DFT results

Within SOGGA, B2 VRu (Pm-3m) (remark: doubtful: it includes the strain energy of another functional's geometry) is found to have a heat of formation of -0.21 eV per atom.
rhombohedral CdHg4Se2Te3 (R3m) was studied in MACE-MPA-0 (machine-learned potential), where its lowest q = 0 optical phonon frequency ν_opt (minus sign if imaginary) equals 17.42 1/cm.
Within DFT-HSE06, monoclinic In3AlGaP2As3 (Pm) is found to have an energy of mixing ΔE_mix (reference states: In3Ga2P2As3 and In3Al2P2As3, both in space group R3m) of 0.642 meV/atom.
The (010) surface of In5PAsSb3 (Imm2) (8.9 Å film) was studied in DFT (LDA), where its valence band maximum below the vacuum level equals 4.76 eV.
A (11-20) slab of rhombohedral BaIrGa2 (R-3m) (12.8-Å-thick slab) was studied in DFT-HSE06, where its work function Φ equals 3.14 eV.
Within DFT-r2SCAN, a neutral In vacancy in trigonal La3Pt2NiIn3 (P31m) (simulation box of 27 atoms) (remark: doubtful: the average over energy may be far from the value at the Fermi level itself, and can even change the other way) is found to have an electronic DOS in a window of about ±0.4 eV centered on the Fermi energy of 0.659 states/eV per atom.
Within WC, a (110) slab of tetragonal Pt5Cu4 (I4/mmm) (11.4-Å-thick slab) (remark: doubtful: it includes the strain energy of another functional's geometry) is found to have a surface energy σ of 2.00 J m⁻².
cubic Cu6ZnO8 (Fm-3m) was studied in DFT-r2SCAN, where its electronic DOS in a window of about ±0.4 eV centered on the Fermi energy equals 0.458 states/eV per atom.
Within optB88-vdW, a neutral interstitial C atom in tetragonal Ba8Bi5Te (I-4) (supercell size: 28 atoms, reference: pure elements) (remark: doubtful: it includes the strain energy of another functional's geometry) is found to have a defect formation energy of 3.43 eV.
Within DFT-r2SCAN, monoclinic Mg2Ag4SnGeSe8 (C2) is found to have an average electron effective mass of 0.13 m_e.
Hf replacing Zr in rhombohedral Zr2FeAl3 (R-3m) (on 1 of 8 sublattice sites) was studied in DFT-PBEsol, where its electronic DOS in a window of about ±0.4 eV centered on the Fermi energy equals 0.938 states/eV per atom, its spin polarisation near the Fermi level equals -8.30 %, its net spin magnetic moment per cell equals 6.066 Bohr magnetons and its maximum local spin moment equals 1.767 Bohr magnetons.
Within DFT-HSE06, a neutral C vacancy (next to 4 Mo and 2 W) in WMo3C4 (Pmn21) (32-atom cell) is found to have an electronic DOS in a window of about ±0.4 eV centered on the Fermi energy of 0.178 states/eV per atom.
Within PBEsol+D3(BJ), a (100) slab of orthorhombic RbO4Br (Pnma) (9.4-Å-thick slab) (remark: doubtful: it includes the strain energy of another functional's geometry) is found to have a surface energy σ of 0.27 J m⁻².
Within PET-OMat-S (machine-learned potential), tetragonal RuNi2Al3 (P4/mmm) is found to have a lowest q = 0 optical phonon frequency ν_opt (minus sign if imaginary) of 128.5 1/cm.
A neutral Fe-on-Ti antisite (site 3 of 3) in ZrTi3Fe4 (P4/mmm) (32-atom cell) was studied in DFT-PBEsol, where its mean outward NN displacement Δr around the defect equals 0.001 Å and its maximum host-atom displacement equals 0.063 Å.
Within DFT (LDA), a (110) slab of pyrite palladium dinitride (3.4-Å-thick slab) (remark: doubtful: a label or description may not fit the structure that was computed) is found to have a work function Φ of 4.95 eV.